Simulation summary

F on O's site in amorphous InGaZnO4, at an O site originally bonded to Ga at 1.93 Å, Zn at 1.95 Å, Ga at 1.97 Å by r2SCAN (remark: a learned potential made the glass; not checked against measurements; one site in one model) => reaction energy of filling the O vacancy (negative if favourable) (from ½F2, charge 0 when empty and +1 when filled, Fermi level at the conduction band minimum) -5.44 eV, reaction energy of filling the O vacancy (negative if favourable) (from ½F2, charge +2 when empty and +1 when filled, Fermi level at the conduction band minimum) -3.97 eV